LaP2 in Fm-3m; PBEsol (remark: without LO-TO splitting); highest optical phonon frequency at Γ 206 1/cm
HfTa₂TiO₈ in P2/m; PBEsol+DMFT; maximum long-time d-shell magnetic moment in the paramagnetic phase 0.868 Bohr magnetons; max. d-shell μ_inst 1.333 Bohr magnetons; quasiparticle mass enhancement 2.224
Au2CuAgIn4Te8 in Amm2; PET-OMat-S+D3(BJ) (machine-learned potential); mean atomic volume 32.2 Å³/atom
Mg₂AgAlTe₄ in I-42m, -1.5% biaxial strain in the (100) plane, other dimensions held; HSE06; theoretical bandgap energy 2.74 eV